HSE06 gives PoAlGaSe4 (space group I-4, tetragonal) a calculated lowest direct band-gap energy E_dir of 2.633 eV.